Compound, Space group, System, Theory, Remark, Formation energy relative to that of off-center Nb on Co's site [eV], "Formation energy relative to that of Nb's most stable site (extreme Co-rich limit, where a native defect costs no energy) [eV]", "Formation energy relative to that of Nb's most stable site (extreme Si-rich limit, where a native defect costs no energy) [eV]", Formation energy relative to that of Nb's most stable site (chemical potentials midway between their two extremes) [eV]
cubic CoSi2, Fm-3m, "cobalt vacancy next to an interstitial niobium atom, in a hole beside the vacant site", RPBE, not checked against measurements, -0.28, 1.45, 0.55, 1.00